First-principles data

formula & symmetry & method & result \\
\hline
monoclinic V2IBr3 & C2/m, No. 12 & r2SCAN+U+rVV10 & absolute local spin moment on V including SOC 2.57 Bohr magnetons \\
Tl2MnF4 & I4/mmm & r2SCAN+U & absolute local spin moment on Mn including SOC 4.23 Bohr magnetons \\
trigonal TlAm2Cl6 & P-31m, No. 162 & r2SCAN+rVV10 & absolute local spin moment on Am including SOC 5.98 Bohr magnetons; total spin magnetic moment with spin-orbit coupling 12.70 μB per formula unit \\
orthorhombic NaMgIrO4 & Imma, No. 74 & r²SCAN & absolute local spin moment on Ir including SOC 0.79 Bohr magnetons \\
tetragonal RhIrTaO6 & P4_2nm, No. 102 & r²SCAN & absolute local spin moment on Ir including SOC 0.31 Bohr magnetons; total spin magnetic moment with spin-orbit coupling 0.88 μB per formula unit \\
trigonal KNiPuBr6 & P-31c, No. 163 & r2SCAN+U & absolute local spin moment on Ni including SOC 1.65 Bohr magnetons; absolute local spin moment on Pu including SOC 4.65 Bohr magnetons \\
Tl2VIBr5 & Imm2 & r2SCAN+U+rVV10 & absolute local spin moment on V including SOC 1.11 Bohr magnetons \\
trigonal RbKUCl6 & P-31c, No. 163 & r2SCAN+U & absolute local spin moment on U including SOC 1.77 Bohr magnetons; total spin magnetic moment with spin-orbit coupling 1.90 μB per formula unit \\
trigonal ScTa2O6 & P321, No. 150 & r²SCAN & absolute local spin moment on Ta including SOC 0.17 Bohr magnetons; total spin magnetic moment with spin-orbit coupling 0.88 μB per formula unit \\
tetragonal Rh2Pt9Ag & P4/mmm, No. 123 & r²SCAN & absolute local spin moment on Rh including SOC 0.49 Bohr magnetons \\
tetragonal TlMnBr2F & P4/mmm, No. 123 & r2SCAN+U+rVV10 & absolute local spin moment on Mn including SOC 4.06 Bohr magnetons \\
trigonal CsMnIO6 & P312, No. 149 & r²SCAN & absolute local spin moment on Mn including SOC 2.49 Bohr magnetons \\
tetragonal K2PdPuO6 & I4/mmm, No. 139 & r²SCAN & absolute local spin moment on Pd including SOC 0.38 Bohr magnetons; total spin magnetic moment with spin-orbit coupling 0.91 μB per formula unit \\
tetragonal Rb2KOsO4 & I4/mmm, No. 139 & r²SCAN & absolute local spin moment on Os including SOC 0.32 Bohr magnetons \\
triclinic C12H8MnN2Se3Sn & P-1, No. 2 & r2SCAN+rVV10 & absolute local spin moment on Mn including SOC 4.10 Bohr magnetons \\
trigonal Ag2NpSe3 & P31m, No. 157 & r2SCAN+rVV10 & absolute local spin moment on Np including SOC 2.91 Bohr magnetons \\
monoclinic KNpBr6 & C2/m, No. 12 & r2SCAN+rVV10 & absolute local spin moment on Np including SOC 2.18 Bohr magnetons \\
TlNiRhCl6 & P312 & r2SCAN+U+rVV10 & absolute local spin moment on Ni including SOC 1.67 Bohr magnetons \\
MoIr2Al8 & Immm & r²SCAN & absolute local spin moment on Mo including SOC 0.41 Bohr magnetons; total spin magnetic moment with spin-orbit coupling 0.57 μB per formula unit \\
monoclinic CrTa2Te6 & C2/m, No. 12 & r2SCAN+rVV10 & absolute local spin moment on Cr including SOC 3.01 Bohr magnetons \\
tetragonal LiUCl4 & I4_1/a, No. 88 & r2SCAN+U & absolute local spin moment on U including SOC 2.65 Bohr magnetons; total spin magnetic moment with spin-orbit coupling 2.90 μB per formula unit \\
monoclinic Ca5PuTe6 & C2/m, No. 12 & r2SCAN+rVV10 & absolute local spin moment on Pu including SOC 5.21 Bohr magnetons; total spin magnetic moment with spin-orbit coupling 5.66 μB per formula unit \\
rhombohedral ZrW2Fe9 & R-3m, No. 166 & r²SCAN & absolute local spin moment on Zr including SOC 0.45 Bohr magnetons; total spin magnetic moment with spin-orbit coupling 20.61 μB per formula unit \\
rhombohedral Na3HgF6 & R3, No. 146 & r²SCAN & absolute local spin moment on Hg including SOC 0.29 Bohr magnetons; total spin magnetic moment with spin-orbit coupling 0.97 μB per formula unit \\